Calculated properties

Formula, Symmetry, Theory, Remark, ΔE relative to the Pn-3m configuration [meV atom⁻¹]
Au2ZnGa3, P42/mcm, optB88-vdW, doubtful: it includes the strain energy of another functional's geometry, -0.983